DFT results

crystal & case & functional & remark & result \\
\hline
amorphous InGaZnO4 cooled from the melt at 270 K/ps & O atom (of those within 4 Å) whose 1s level changes most at an O vacancy holding one H (charge -1; with two electrons trapped on metals) & HSE06 ΔSCF on r²SCAN geometries & not checked against measurements; a learned potential made the glass; without the cell's charged background, about 0.2 eV higher per unit of positive charge; most sites may ionize in a larger cell; some sites aren't minima in HSE06; most sites include a lasting rearrangement of the glass; most sites are probably less stable than at charge +1 & core-level O 1s binding-energy shift (relative to its element's mean in the defect-free film, mean over 22 sites) -0.36 eV; core-level O 1s binding-energy shift (relative to its element's mean in the defect-free film, lowest of 22 sites) -1.59 eV; core-level O 1s binding-energy shift (relative to its element's mean in the defect-free film, highest of 22 sites) 0.81 eV; core-level O 1s binding-energy shift (relative to its element's mean in the defect-free film, mean over the 3 sites where it's bonded to 1 In and 2 Ga) -0.06 eV; core-level O 1s binding-energy shift (relative to its element's mean in the defect-free film, mean over the 3 sites where it's bonded to 1 In, 1 Ga and 1 Zn) -0.38 eV \\
single Mo adatom on Cu(111) with 0.25 ML Ta substituted into the top layer & - & transition-state theory on r²SCAN+rVV10 & not checked against measurements; the adatom is metastable, as it's lower once it enters or rearranges the surface; the adatom is partly embedded, or the surface buckles under it; functionals disagree on its spin; the added element's arrangement is assumed; the prefactor is assumed, and may be tenfold off & rate per path of hopping in the easiest direction (25 °C) 540 s⁻¹; rate per path of hopping in the easiest direction (100 °C) 72000 s⁻¹; rate per path of hopping in the easiest direction (250 °C) 2e+07 s⁻¹; rate per path of hopping in the easiest direction (400 °C) 4.9e+08 s⁻¹ \\